compound	symmetry	system	method	remark	ΔBE(Mo 3d) vs. defect-free bulk [eV]	initial-state contribution to the Mo 3d core-level shift relative to the perfect crystal [eV]	final-state term of the Mo 3d CLS (referenced to the defect-free bulk) [eV]
2H-MoS2	P63/mmc	C on S's site next to W on Mo's site, 2H polytype, at the measured lattice, charge 0, atom: Mo with 1 C at 2.02 Å and 5 S at 2.41 to 2.44 Å, 2.0 Å from the defect	r²SCAN ΔSCF	such values missed their lab check, which had only other elements	-0.17	-0.19	0.02